r2SCAN+rVV10 gives PtInS4 (P-1) a density of 4.80 g/cm3, a decomposition energy (negative if stable) of 156 meV per atom and an atomization energy per atom of 3.90 eV per atom.